Computed values

Formula	Case	Theory	Remark	Result
heavily germanium-doped InAs (F-43m, 1.1×10²¹ dopant atoms/cm³ on 6.25% of the indium sites)	ordered doping with neutral centers, lattice parameters constrained to undoped r2SCAN+rVV10 values, excluding spin-orbit coupling	TASK on r2SCAN geometries	not checked against measurements	conduction band edge shift ΔEc on doping (lowest split level) -0.336 eV; spectral weight carried by the lowest level arising from the conduction-band-edge splitting 89 %; conduction band edge shift ΔEc on doping (second-lowest split level) 1.414 eV; CB-edge spectral weight in the 2nd-lowest split level 10 %
In-doped 4H-SiC (P6₃mc, 3.0×10²¹ cm⁻³, 6.25% of Si sites substituted)	periodic supercell, dopant charge state q = 0, h site next to 4 C, undoped r2SCAN cell parameters, site point group 3m, SOC not included	HSE06 on r2SCAN geometries	not checked against measurements; another form is close in energy, and other methods may prefer it; its carriers are neither clearly free nor bound	dopant-induced shift of the lowest split conduction-band-edge level in the minority spin channel -0.046 eV; spectral weight of the lowest component of the split conduction band minimum in the minority-spin channel 22 %; energy shift on doping of the second-lowest component of the split conduction band minimum in the minority-spin channel 0.127 eV; minority-spin spectral weight of the second-lowest level of the split conduction band edge 30 %; shift on doping of the third-lowest level into which the conduction band edge splits (minority spin) 0.407 eV; spectral weight of the third-lowest level into which the conduction band edge splits (minority spin) 30 %
InP (F-43m) with Sn on 3.7% of the In sites (7.3×10²⁰ cm⁻³)	periodic array of neutral dopants, at the undoped r2SCAN+rVV10 lattice, no spin-orbit coupling	TASK on r2SCAN geometries	not checked against measurements; its carriers are neither clearly free nor bound; the conduction band edge is ill-defined	conduction band edge shift ΔEc on doping (lowest split level) -0.276 eV; spectral weight carried by the lowest level arising from the conduction-band-edge splitting 58 %; conduction band edge shift ΔEc on doping (second-lowest split level) 0.204 eV; CB-edge spectral weight in the 2nd-lowest split level 40 %
Ge (Fd-3m) with In on 0.781% of the Ge sites (3.4×10²⁰ cm⁻³)	periodic array of neutral dopants, at the undoped r2SCAN lattice, no spin-orbit coupling, conduction band edge taken at L	TASK on r2SCAN geometries	not checked against measurements	conduction band edge shift ΔEc on doping (lowest split level) 0.016 eV; spectral weight carried by the lowest level arising from the conduction-band-edge splitting 74 %; conduction band edge shift ΔEc on doping (second-lowest split level) 0.085 eV; CB-edge spectral weight in the 2nd-lowest split level 20 %
Sn-doped 4H-SiC (P6₃mc, 1.56% of C sites substituted, 7.6×10²⁰ cm⁻³)	periodic supercell, dopant charge state q = 0, h site next to 4 Si, undoped r2SCAN cell parameters, site point group 3m, SOC not included	HSE06 on r2SCAN geometries	not checked against measurements; another form is close in energy, and other methods may prefer it	conduction band edge shift ΔEc on doping (lowest split level) -0.186 eV; spectral weight carried by the lowest level arising from the conduction-band-edge splitting 28 %; conduction band edge shift ΔEc on doping (second-lowest split level) 0.025 eV; CB-edge spectral weight in the 2nd-lowest split level 69 %
heavily doped InGaZnO4 (R3m) in which 1.4×10²¹ tungsten atoms per cm³ replace 11.1% of the indium atoms	crystalline, Ga and Zn in distinct layers, ordered neutral dopants, lattice constants fixed at pristine r2SCAN values, dopant site symmetry m, SOC neglected	LAK on r2SCAN geometries	not checked against measurements; dopant states pin the Fermi level, so the carrier count is an estimate	change in energy on doping of the lowest component of the split majority-spin conduction band edge -0.003 eV; spectral weight of the lowest sublevel of the split conduction band edge (majority spin) 89 %; ΔE on doping (2nd-lowest sublevel of the split CB edge, majority spin) 0.516 eV; spectral weight of the second-lowest level into which the conduction band edge splits (majority spin) 10 %
4H-SiC (P63mc) with B on 2.78% of the Si sites (1.3×10²¹ cm⁻³)	periodic array of neutral dopants, site beside 4 C (hexagonal), at the undoped r2SCAN lattice, site symmetry 3m, no spin-orbit coupling	HSE06 on r2SCAN geometries	not checked against measurements; another form is close in energy, and other methods may prefer it	conduction band edge shift ΔEc on doping (lowest split level) 0.093 eV; spectral weight carried by the lowest level arising from the conduction-band-edge splitting 87 %; conduction band edge shift ΔEc on doping (second-lowest split level) 0.276 eV; CB-edge spectral weight in the 2nd-lowest split level 12 %
N-doped GaAs (F-43m, 6.9×10²⁰ cm⁻³, 3.12% of As sites substituted)	periodically repeated neutral dopants, lattice constants fixed at the undoped r2SCAN values, no SOC	HSE06 on r2SCAN geometries	not checked against measurements	conduction band edge shift ΔEc on doping (lowest split level) -0.570 eV; spectral weight carried by the lowest level arising from the conduction-band-edge splitting 58 %; conduction band edge shift ΔEc on doping (second-lowest split level) 0.293 eV; CB-edge spectral weight in the 2nd-lowest split level 33 %
3C-SiC (F-43m) with As on 3.12% of the C sites (1.5×10²¹ cm⁻³)	periodic array of neutral dopants, at the undoped r2SCAN lattice, no spin-orbit coupling	LAK on r2SCAN geometries	not checked against measurements	conduction band edge shift ΔEc on doping (lowest split level) -0.491 eV; spectral weight carried by the lowest level arising from the conduction-band-edge splitting 32 %; conduction band edge shift ΔEc on doping (second-lowest split level) 0.009 eV; CB-edge spectral weight in the 2nd-lowest split level 66 %
Ga-doped 4H-SiC (P6₃mc, 3.0×10²¹ cm⁻³, 6.25% of C sites substituted)	periodic supercell, dopant charge state q = 0, h site next to 4 Si, undoped r2SCAN cell parameters, site point group 3m, SOC not included	LAK on r2SCAN geometries	not checked against measurements; another form is close in energy, and other methods may prefer it; the conduction band edge is ill-defined	dopant-induced shift of the lowest split conduction-band-edge level in the minority spin channel -0.546 eV; spectral weight of the lowest component of the split conduction band minimum in the minority-spin channel 14 %; energy shift on doping of the second-lowest component of the split conduction band minimum in the minority-spin channel -0.061 eV; minority-spin spectral weight of the second-lowest level of the split conduction band edge 11 %; shift on doping of the third-lowest level into which the conduction band edge splits (minority spin) 0.263 eV; spectral weight of the third-lowest level into which the conduction band edge splits (minority spin) 58 %
Ge (Fd-3m) substitutionally doped with 1.4×10²¹ cm⁻³ Ga (3.12 at.%)	neutral dopants in a periodic supercell, undoped r2SCAN lattice parameters, without SOC, CBM taken at L	TASK on r2SCAN geometries	not checked against measurements	conduction band edge shift ΔEc on doping (lowest split level) 0.075 eV; spectral weight carried by the lowest level arising from the conduction-band-edge splitting 74 %; conduction band edge shift ΔEc on doping (second-lowest split level) 0.319 eV; CB-edge spectral weight in the 2nd-lowest split level 23 %
cubic SiC (3C, F-43m) doped with 4.5×10²⁰ cm⁻³ N (0.926% of the Si sites)	non-SOC calculation, ordered array of charge-neutral dopants, undoped r2SCAN cell parameters, dopant point group 3m	TASK on r2SCAN geometries	not checked against measurements	dopant-induced shift of the lowest split conduction-band-edge level in the minority spin channel -0.044 eV; spectral weight of the lowest component of the split conduction band minimum in the minority-spin channel 28 %; energy shift on doping of the second-lowest component of the split conduction band minimum in the minority-spin channel 0.043 eV; minority-spin spectral weight of the second-lowest level of the split conduction band edge 66 %